1. nickel hafnium silicide (Ni2HfSi) (Pnma), (101) facet: r²SCAN (remark: on (101), nearest to Hf and Si) energy barrier for H2O dissociation from the molecularly adsorbed state (r²SCAN) 0.20 eV, energy of the H2O dissociation transition state with the r2SCAN functional -1.065 eV, r2SCAN dissociative adsorption energy of H2O (adjacent fragments) -2.61 eV
2. CsTaP2O8 (C2/m): HSE06 calculated smallest direct band-gap energy E_g,dir 5.17 eV, calculated E_g^SOC 5.04 eV, mass density 4.00 g cm⁻³, energy relative to competing phases -28 meV atom⁻¹